First-principles data

| crystal | space group | case | method | result |
|---|---|---|---|---|
| sulvanite-type Cu3TaS4 | P-43m | - | DFT-PBE | harmonic mean of the directional hole effective masses 0.842 m0 |
| SiGeP$_2$O | P2$_1$ | biaxially strained by +1.5% in the (010) plane, cell otherwise fixed | DFT-r2SCAN | harmonic mean of the directional hole effective masses 0.857 m0; energy difference ΔE with respect to the unstrained lattice 2.918 meV per atom; avg. in-plane stress (+ = tension) 1.731 GPa |